DFT results

Within G0W0 from r²SCAN (with r²SCAN's spin-orbit coupling added), MgGeSb2 (I-42d) is found to have a calculated direct QP gap (G₀W₀+SOC) of 0.94 eV and a calculated difference between the direct and fundamental band gaps (G0W0+SOC) of 0.00 eV. Within G0W0 from r²SCAN (with r²SCAN's spin-orbit coupling added), ilmenite-type NaBiO$_{3}$ is found to have a calculated direct QP gap (G₀W₀+SOC) of 3.18 eV and a calculated difference between the direct and fundamental band gaps (G0W0+SOC) of 0.15 eV. Within G0W0 from r²SCAN (with r²SCAN's spin-orbit coupling added), HgCd3Te4 (P-43m) is found to have a calculated direct QP gap (G₀W₀+SOC) of 0.97 eV and a calculated difference between the direct and fundamental band gaps (G0W0+SOC) of 0.00 eV. Bi2ZnTiO6 (P2) was studied in G0W0 from r²SCAN (with r²SCAN's spin-orbit coupling added), where its calculated direct QP gap (G₀W₀+SOC) equals 4.85 eV and its calculated difference between the direct and fundamental band gaps (G0W0+SOC) equals 0.36 eV.